r²SCAN gives Mn3GaC [Pm-3m] a net magnetic moment of 0.0 μB/atom. Experimentally, it has a saturation moment per atom of 0.852 μB (cubic perovskite, ferromagnetic cubic phase).